First-principles data

Calculations on TiAl3Cu12 (space group Fmm2) (+1% uniaxial strain along [100]) with EAM (force field) (remark: doubtful: it relaxed to a cell whose proportions differ from the given one's by over 8%) yield a total energy per atom referenced to zero strain of 0.490 meV/atom and an applied uniaxial stress (σ > 0 for tension) of 1.185 GPa.